DFT results

According to r2SCAN meta-GGA, Sb substituting for Sn (SbSn) in GeSiCSn (Pmc2_1) (sublattice concentration 1/8) has an a of 3.764 Å, a lattice parameter b of 6.524 Å, a c-axis length of 5.948 Å, a mean dopant–neighbour distance over the 2 closest atoms of 2.272 Å and a relative change in volume per atom of 0.684 %.
According to MS0, the (10-10) surface plane of SnIrCa (P-62m) (6.2 Å slab) (remark: doubtful: it includes the strain energy of another functional's geometry) has a specific surface energy of 1.20 J/m2.
At the r2SCAN meta-GGA level, Lu4C3 (I-43d) shows a mh* (harmonic average over directions) of 0.185 m₀, a polycrystalline shear modulus in the Voigt-Reuss-Hill approximation of 43.23 GPa, a modulus of elasticity (Hill average) of 113.4 GPa, an elastic modulus C11 of 160.1 GPa, an elastic modulus C12 of 70.06 GPa and an elastic modulus C44 of 42.07 GPa.
According to r2SCAN+D4, Cu substituting for Zn in ZnGaAlS4 (I-4) (1 in 5) has a net spin magnetic moment per cell of 1 μ_B and a maximum local spin moment of 0.402 μ_B.
According to r2SCAN meta-GGA, Cl substituting for O (ClO) (site 3 of 3) in AuAgBa4O6 (Cmcm) (sublattice concentration 1/12) has a net spin magnetic moment per cell of 1 μ_B and a maximum local spin moment of 0.203 μ_B.
When undoped Mo3Se4 (Chevrel phase, R-3) is measured, the band gap is 0 eV (a metal, no gap). At the HSE06 hybrid DFT level, Te substituting for Se (TeSe) (3-fold site) in Chevrel-phase Mo3Se4 (sublattice concentration 1/16) shows a theoretical width of the largest electronic gap close to EF of 1.431 eV and a theoretical E_gap (HOMO-LUMO) of 0.115 eV.
According to HSE06 hybrid DFT, the neutral O vacancy (VO) (site 3 of 3) in CuLaO3 (P2_1/c) (vs. pure elements, 40 atoms/cell) has a formation enthalpy of 1.27 eV.
According to r2SCAN meta-GGA, Ag substituting for Ti (AgTi) (next to 12 Co and 4 Ti) in Co8NbTi3 (Cm) (sublattice concentration 1/9) has an a of 8.093 Å, a lattice parameter b of 4.673 Å, a c-axis length of 8.094 Å, a mean dopant–neighbour distance over the 16 closest atoms of 2.779 Å and a relative change in volume per atom of 0.240 %.
According to PET-MAD-S 1.6 (machine-learned potential), AlNb4GeC2 (P-6m2) has an elastic modulus C44 of 156.6 GPa and a Hill-averaged Poisson ratio of 0.257.
At the r2SCAN+rVV10 level, Mo3CoNi2Si3 (Imm2) shows a volume per atom of 14.2 Å^3/atom.
At the r2SCAN meta-GGA level, the (10-10) surface of LaScNi2Ga2 (P-3m1) (3.7 Å film) shows a density of states N(E) averaged over approximately EF ± 0.2 eV of 0.866 states/eV per atom.
At the vdW-DF-cx level, the (111) surface of MnIr3 (Pm-3m) (4.4 Å film) shows a net spin moment of 0.85 μB per atom.
At the DFT (PBEsol) level, Fe substituting for Rh (FeRh) in InCoRhHf (I-4m2) (sublattice concentration 1/8) (remark: doubtful) shows a density of states N(E) averaged over approximately EF ± 0.4 eV of 0.559 states/eV per atom, a DOS spin polarization near EF of 3.07 %, a net spin magnetic moment per cell of 0.541 μ_B and a maximum local spin moment of 0.982 μ_B.
At the r2SCAN meta-GGA level, Ga substituting for Sn (4-fold site) in Pt2AgSn4 (R-3m) (1 in 16) shows a substitution energy E_sub of -0.26 eV.
At the AM05 level, the (110) surface plane of RuCs2Cl6 (Fm-3m) (7.2 Å slab) (remark: doubtful: it includes the strain energy of another functional's geometry) shows a specific surface energy of 0.12 J/m2.
At the DFT (PBEsol) level, the (010) surface plane of ordered Ba0.5Sr0.5Ge (Pmc2_1) (12.5 Å slab) shows a density of states N(E) averaged over approximately EF ± 0.2 eV of 0.703 states/eV per atom.